## Y4RuAg3 in P4/mmm
DFT-r2SCAN results
permittivity at 633 nm (ε1): -2.6
permittivity at 633 nm (ε2): 12

## MoMnRhSi in F-43m
DFT-r2SCAN results
permittivity at 633 nm (ε1): 19
permittivity at 633 nm (ε2): 31